We ran r2SCAN+rVV10 with HSE06 band edges on an arsenic-on-oxygen antisite defect (AsO) in AsOSbSr4 (I4mm) (in the growth that favours it most) and found that its defect formation energy of the +3 charge state for E_F at the valence band edge is 2.20 eV, its defect formation energy of the +2 charge state for E_F at the valence band edge is 2.17 eV, its defect formation energy of the +1 charge state for E_F at the valence band edge is 2.29 eV, its defect formation energy of the 0 charge state for E_F at the valence band edge is 2.76 eV and its defect formation energy of the -1 charge state for E_F at the valence band edge is 4.32 eV.